First-principles data

When a top Ga atom (originally bonded to 5 F) carrying 2 N2H4 on (01-12) GaF3 at the fivefold site (2.01 nm² cell) is calculated with r2SCAN+rVV10 (remark: a state may be metastable), the Bader atomic charge of Ga is 2.10 e, the combined Bader charge of the ligands is 0.48 e, the outward displacement of the Ga atom is 0.29 Å, the shortest Ga–surface bond length is 1.88 Å and the remaining back-bond count of the Ga atom to the surface is 4.